Calculated properties

HSE06 gives Na₂NiTiO₄ [P2/m] (biaxial ε∥ = +1.5%, (100) plane) a calculated band gap Eg of 2.98 eV.
r2SCAN+rVV10 predicts that Ta₂O₅ [I4/mmm] has a calculated band gap Eg of 2.09 eV. Measurements on Ta2O5 (phase not stated) find a band gap of 4.0 eV (approximate).
LDA predicts that Hf₂ZrTiO₈ [Pmm2] has a calculated band gap Eg of 3.32 eV.
GGA-PBEsol predicts that HfTi₃CN [Amm2] (-3% strain along [100], no Poisson relaxation) has a calculated band gap Eg of 0.00 eV.